PET-OMat-S (machine-learned potential) predicts that intermetallic RuCu7 in Fm-3m has a formation energy of 0.1 eV per atom.